First-principles data

Task: estimate the r2SCAN+D3(BJ) result for substitutional S on the Se site (S_Se) (site 2 of 4) in hexagonal NbMo3Se8 (P-6m2, #187) (1 in 24).
Answer: length of lattice vector a 3.335 Å, c-axis length 25.83 Å, doped-site bond distance d_avg, averaged over the 3 nearest neighbours 2.411 Å and change in average atomic volume -0.491 %

Q: What does DFT (r2SCAN) give for AuCuIn (I4mm)?
A: The length of lattice vector a is 3.446 Å and the c-axis length is 8.610 Å.

Q: What does DFT (r2SCAN) give for substitutional Sn on the As site (Sn_As) (site 3 of 4) in orthorhombic In2GaAs2Sb (Pmm2, #25) (1 in 8)?
A: The length of lattice vector a is 4.307 Å, the b-axis length is 4.311 Å, the c-axis length is 18.81 Å, the doped-site bond distance d_avg, averaged over the 4 nearest neighbours is 2.774 Å and the change in average atomic volume is 1.728 %.

Task: estimate the r2SCAN+rVV10 result for substitutional vanadium on the Mo site (site 2 of 3) in trigonal TaMo3Se6Te2 (P3m1, #156) (1 in 9).
Answer: length of lattice vector a 3.403 Å, c-axis length 26.43 Å, doped-site bond distance d_avg, averaged over the 6 nearest neighbours 2.500 Å and change in average atomic volume -0.445 %

Task: estimate the DFT (r2SCAN) result for tetragonal PtRh4 (I4/m, #87).
Answer: length of lattice vector a 6.051 Å, c-axis length 3.831 Å, D_calc 14.37 g/cc, average nearest-neighbor distance ⟨dNN⟩ 2.685 Å and mean nearest-neighbour (NN) distance of platinum for a coordination number of 12 2.712 Å

Task: estimate the DFT (r2SCAN) result for Si substituting for Al (site 3 of 4) in ScAlN2 (Pm) (1 in 8).
Answer: length of lattice vector a 5.818 Å, b-axis length 3.308 Å, c-axis length 10.11 Å, doped-site bond distance d_avg, averaged over the 4 nearest neighbours 1.768 Å and change in average atomic volume -0.778 %

Q: What does DFT (r2SCAN) give for substitutional P on the Te site (P_Te) in tetragonal AgHg2GaTe4 (I-42m, #121) (1 in 16)?
A: The length of lattice vector a is 6.383 Å, the c-axis length is 12.66 Å, the doped-site bond distance d_avg, averaged over the 4 nearest neighbours is 2.430 Å and the change in average atomic volume is -2.472 %.

Task: estimate the DFT (r2SCAN) result for Al substituting for In (next to 2 As, 1 P and 1 Sb) in In8PAs6Sb (Fmm2) (1 in 16).
Answer: length of lattice vector a 8.652 Å, b-axis length 17.28 Å, c-axis length 12.20 Å, doped-site bond distance d_avg, averaged over the 4 nearest neighbours 2.513 Å and change in average atomic volume -1.352 %

Task: estimate the DFT-PBEsol result for Ca3Cu4 (R-3).
Answer: length of lattice vector a 13.55 Å and c-axis length 5.328 Å

Task: estimate the rVV10 result for substitutional C on the S site (C_S) (4-fold site) in tetragonal Bi2OS2 (P4/nmm, #129) (12.5% C).
Answer: length of lattice vector a 3.972 Å, c-axis length 14.16 Å and change in average atomic volume -1.819 %

Task: estimate the hybrid DFT (HSE06) result for substitutional K on the Cs site (K_Cs) in monoclinic Cs2Co3S4 (C2/m, #12) (1 in 8).
Answer: length of lattice vector a 12.81 Å, b-axis length 13.97 Å, c-axis length 5.817 Å, doped-site bond distance d_avg, averaged over the 18 nearest neighbours 3.850 Å and change in average atomic volume -1.085 %

Task: estimate the DFT (r2SCAN) result for Pt substituting for Cu (site 2 of 3) in Sr4Cu3Ga (Pmm2) (1 in 12).
Answer: length of lattice vector a 4.424 Å, b-axis length 4.597 Å, c-axis length 11.35 Å, doped-site bond distance d_avg, averaged over the 2 nearest neighbours 2.558 Å and change in average atomic volume -0.326 %

Q: What does DFT (r2SCAN) give for substitutional Pd on the Rh site (Pd_Rh) in trigonal Sr6Rh2Ag (P-31m, #162) (16.7% Pd)?
A: The length of lattice vector a is 7.480 Å, the c-axis length is 7.272 Å, the doped-site bond distance d_avg, averaged over the 6 nearest neighbours is 3.022 Å and the change in average atomic volume is 0.648 %.

Task: estimate the DFT (r2SCAN) result for substitutional Mn on the Si site (Mn_Si) (site 5 of 6) in monoclinic SnGe3Si3 (Cm, #8) (1 in 18).
Answer: length of lattice vector a 6.985 Å, b-axis length 4.033 Å, c-axis length 23.19 Å, doped-site bond distance d_avg, averaged over the 4 nearest neighbours 2.482 Å and change in average atomic volume 0.297 %

Q: What does DFT (r2SCAN) give for monoclinic Ni2PdSn4 (C2/m, #12) (remark: doubtful: the k-mesh, or the interpolation on it, may be too coarse)?
A: The length of lattice vector a is 7.201 Å and the b-axis length is 4.149 Å.

Task: estimate the DFT-PBEsol result for tetragonal Ti3VCo4 (P4/mmm, #123).
Answer: length of lattice vector a 2.926 Å, c-axis length 11.61 Å, D_calc 7.187 g/cc, average nearest-neighbor distance ⟨dNN⟩ 2.521 Å and mean nearest-neighbour (NN) distance of vanadium for a coordination number of 8 2.492 Å